DFT results

Q: What does transition-state theory on rev-vdW-DF2//r2SCAN+rVV10 give for the reaction O-GaCl2* + H2O → O-GaCl(OH)* + HCl (co-reactant's ligand exchange; following O-H* + GaCl3 → O-GaCl2* + HCl; the grafted Ga is bonded to one O and one OH of the surface) on a-InGaZnO4 at a surface coverage of 6.9 OH/nm² (1.16 nm² cell) (remark: r2SCAN+rVV10 missed its lab check on barriers; one patch of a glass that a learned potential made; the barrier may be largely the molecule's release from another site; the products lie above the transition state)?
A: The log10 of the reaction rate per free site (s⁻¹) from the gas phase at 1 Torr and 100 °C is -0.7, the log10 of the reaction rate per free site (s⁻¹) from the gas phase at 1 Torr and 200 °C is -0.1, the log10 of the reaction rate per free site (s⁻¹) from the gas phase at 1 Torr and 300 °C is 0.4, the log10 of the reaction rate per free site (s⁻¹) from the gas phase at 1 Torr and 400 °C is 0.7, the decadic logarithm of the unimolecular rate constant (s⁻¹) for reaction of the adsorbed complex at 100 °C is 0.5 and the decadic logarithm of the unimolecular rate constant (s⁻¹) for reaction of the adsorbed complex at 200 °C is 3.2.

Q: What does HSE06-D3(BJ)//r2SCAN+rVV10 give for the reaction O-[C3H9Si]* + Ru(acac)3 → O-Ru(acac)2* + [C3H9Si]acac (Ru(acac)3 = tris(acetylacetonato)ruthenium) at a full inhibitor layer of (dimethylamino)trimethylsilane (bound by SiMe3(NMe2) + H* → SiC3H9* + C2H7N; 0.7 per nm²) on methyl-terminated amorphous SiO2 with residual OH (2.8 Si-CH3 and 1.4 OH per nm²), a model of SiOCH (1.45 nm² cell) (remark: not checked against measurements; one patch of a glass that a learned potential made; the slab may have a lower form)?
A: The ΔE_rxn (separated reactants → adsorbed products) is 1.00 eV and the overall reaction energy, separated reactants to separated products is 1.95 eV.